DFT results

initially bare Al(111), then modified (added Cl: 10.9 per nm²), recoil ejection of AlCl from the surface, kick along the outward normal to the group fragment of 1 Al and 1 Cl as a whole with ligands that it shared with its neighbours, which has 7 Al-Al and 1 Cl-Al bonds to the surface and whose Al lies 5.66 Å below the highest atom, 0.83 nm² cell at 0 K, one trajectory after a recoil of 3.125 eV | r2SCAN molecular dynamics | rise of the fragment of 1 Al and 1 Cl (at 192.46 fs) 3.51 Å | rise of the fragment of 1 Al and 1 Cl (at 254.79 fs) 4.02 Å | rise of the fragment of 1 Al and 1 Cl (at 317.13 fs) 4.53 Å | rise of the fragment of 1 Al and 1 Cl (at 367.77 fs) 5.01 Å | rise of the fragment of 1 Al and 1 Cl (at 418.42 fs) 5.51 Å | rise of the fragment of 1 Al and 1 Cl (at 472.96 fs) 6.03 Å